First-principles data

Q: What does r²SCAN give for monoclinic Cs$_2$NiAs$_2$ (C2/m, no. 12)?
A: The total magnetic moment per atom is 0.00 Bohr magnetons per atom.

Task: estimate the r²SCAN+rVV10 result for TlAg4VO4 (F-43m).
Answer: ρ 7.67 g/cm^3 and atomisation energy per atom 4.20 eV atom⁻¹

Task: estimate the optB86b-vdW result for orthorhombic BaTe$_2$Cl (Cmcm, no. 63).
Answer: ρ 5.52 g/cm^3, signed distance to the hull of all other phases (positive above) 42 meV/atom and N(E$_F$) 0.18 per eV per atom

Task: estimate the r²SCAN result for BaZnSi (P-6m2).
Answer: formation energy from the elements -0.47 eV atom⁻¹

Q: What does r²SCAN give for NaCaSbO4 (P21)?
A: The formation energy from the elements is -2.19 eV atom⁻¹.

Task: estimate the GGA-PBE result for RbTl2VS4 (I-42m).
Answer: formation energy from the elements -0.81 eV atom⁻¹

Task: estimate the r²SCAN+rVV10 result for hexagonal NiSe (P6$_3$/mmc, no. 194).
Answer: formation energy from the elements -0.36 eV atom⁻¹
Experiment gives NiSe (phase not stated) a formation enthalpy of -74.893 kJ/mol.

Task: estimate the r²SCAN result for RbPmF4 (P4/mmm) (remark: 4f moments left out).
Answer: total magnetic moment per atom 0.00 Bohr magnetons per atom

Q: What does r²SCAN+rVV10 give for rhombohedral CaBi$_2$S$_4$ (R-3m, no. 166)?
A: The formation energy from the elements is -1.00 eV atom⁻¹.

Task: estimate the r²SCAN result for La2Co15Al2 (R-3m).
Answer: computed band-gap energy 0.00 eV

Task: estimate the r²SCAN result for LiPd5Be3Ga (P4/mmm).
Answer: ρ 8.70 g/cm^3, signed distance to the hull of all other phases (positive above) 3 meV/atom, atomisation energy per atom 4.25 eV atom⁻¹ and N(E$_F$) 0.24 per eV per atom

Task: estimate the r²SCAN result for Bi2MgO6 (P42/mnm).
Answer: formation energy from the elements -1.39 eV atom⁻¹

Task: estimate the r²SCANh result for ZnBe2O3 (Imm2).
Answer: formation energy from the elements -2.50 eV atom⁻¹

Q: What does r²SCAN give for orthorhombic CuMnO$_3$ (Pnma, no. 62)?
A: The maximum on-site magnetic moment is 2.35 μB, the spontaneous magnetization is 0.46 T, the magnitude of the spin polarisation P at the Fermi energy is 100 % and the energy gain of the FM state over the most stable alternative spin configuration is 11.7 meV per magnetic atom.

Q: What does r²SCAN give for LiRhSi (Pnma) (no spin)?
A: The ρ is 5.69 g/cm^3, the atomisation energy per atom is 4.56 eV atom⁻¹ and the N(E$_F$) is 0.35 per eV per atom.

Q: What does G0W0 from r²SCAN give for Li2SiF6 (P312) (start: r²SCAN)?
A: The minimum direct band gap E$_g$ (G0W0 on r2SCAN) is 14.28 eV and the energy difference between the lowest direct and fundamental quasiparticle gaps (G₀W₀, r²SCAN starting point) is 0.12 eV.

Q: What does r²SCAN give for BiIrF6 (R-3)?
A: The cell volume per atom is 14.9 Å³ per atom.

Q: What does r²SCAN+U give for the rubidium molybdenum fluoride RbMo3F6 (C2/m, No. 12)?
A: The ρ is 3.96 g/cm^3 and the signed distance to the hull of all other phases (positive above) is 416 meV/atom.

Q: What does r²SCAN+rVV10 give for monoclinic Nb$_2$SeI$_5$ (Cc, no. 9)?
A: The maximum on-site magnetic moment is 0.28 μB, the spontaneous magnetization is 0.00 T and the energy gain of the FM state over the most stable alternative spin configuration is -9 meV per magnetic atom.

Task: estimate the r²SCAN+U result for LiMoF4 (P2/c).
Answer: formation energy from the elements -2.90 eV atom⁻¹

Q: What does r²SCAN+rVV10 give for Cs3RuO4 (Imm2)?
A: The formation energy from the elements is -1.45 eV atom⁻¹.

Q: What does r²SCAN+rVV10 give for orthorhombic KCuS (Pnma, no. 62)?
A: The formation energy from the elements is -0.83 eV atom⁻¹.

Q: What does HSE give for trigonal ordered Cs$_{0.5}$K$_{0.5}$SnBi (P3m1, no. 156)?
A: The total magnetic moment per atom is 0.00 Bohr magnetons per atom.

Task: estimate the r²SCAN result for rhombohedral Cu$_4$Zn$_3$ (R-3m, no. 166).
Answer: formation energy from the elements -0.09 eV atom⁻¹